We ran DFT (PBEsol) on CrWMn2Rh12 (space group #139) and found that its formation energy per atom is -0.17 eV/atom. When Co2IrSi2 (space group P3m1) is calculated with PET-OMat-S (machine-learned potential), the formation energy per atom is -0.11 eV/atom. We ran DFT (PBEsol) on Mg5In (space group #38) and found that its formation energy per atom is -0.04 eV/atom. When MgCd3SeTe3 (space group #156) is calculated with PBEsol+D3(BJ) (remark: doubtful: it includes the strain energy of another functional's geometry), the formation energy per atom is -0.42 eV/atom. We ran HSE06 hybrid DFT on Sr4Zn2N2AsP (space group #6) and found that its formation energy per atom is -0.86 eV/atom. We ran DFT (PBEsol) on V3PdN (space group #221) and found that its formation energy per atom is -0.72 eV/atom. We ran HSE06 hybrid DFT on WPt4Ag3 (space group #139) (remark: doubtful: it includes the strain energy of another functional's geometry) and found that its formation energy per atom is -0.03 eV/atom. We ran MACE-MPA-0 (machine-learned potential) on CaCuCl4 (space group #140) and found that its formation energy per atom is -1.50 eV/atom. When C16H12N8O2 (space group #2) is calculated with DFT-LDA (remark: doubtful: it includes the strain energy of another functional's geometry), the formation energy per atom is -0.12 eV/atom. We ran r2SCAN+D3(BJ) on AuGaSTe (space group #156) and found that its formation energy per atom is -0.12 eV/atom. We ran r2SCAN meta-GGA on RuGe3O8 (space group #71) and found that its formation energy per atom is -1.69 eV/atom. We ran mBEEF on CsTaI6 (space group #12) and found that its formation energy per atom is -0.91 eV/atom.